Computed values

Ag3NO3Se [R3c, no. 161]; RS-DDH; calculated widest gap in the density of states around E_F 2.166 eV; calculated ε(lowest unoccupied) − ε(highest occupied) 2.166 eV
YLuNb2O8 [P2, no. 3], neutral V_Nb (site 2 of 2), 24-atom cell; B1WC; calculated widest gap in the density of states around E_F 2.195 eV; calculated ε(lowest unoccupied) − ε(highest occupied) 0.743 eV; M_tot per cell 5 Bohr magnetons; maximum local spin moment 1.002 Bohr magnetons
ordered In0.25Ga0.75Se0.75S0.25, neutral Ga_In in a sheet, 32-atom cell; BLYP; calculated widest gap in the density of states around E_F 1.768 eV; calculated ε(lowest unoccupied) − ε(highest occupied) 1.768 eV
AgCuHgSiSe4 [I-4]; HISS; calculated widest gap in the density of states around E_F 1.405 eV; calculated ε(lowest unoccupied) − ε(highest occupied) 1.405 eV